the CCHCCHO + O → CCHCCO + OH reaction with all species adsorbed on Ru(10-11) was studied in harmonic transition-state theory on r2SCAN+rVV10//rev-vdW-DF2 (remark: the same calculation in rev-vdW-DF2 missed its lab check on barriers), where its log10 of the forward rate constant in s⁻¹ (200 °C, per site at unit coverages) equals -5.2, its log10 of the forward rate constant in s⁻¹ (300 °C, per site at unit coverages) equals -2.0, its log10 of the forward rate constant in s⁻¹ (400 °C, per site at unit coverages) equals 0.2 and its log10 of the backward rate constant in s⁻¹ (300 °C, per site at unit coverages) equals 1.2.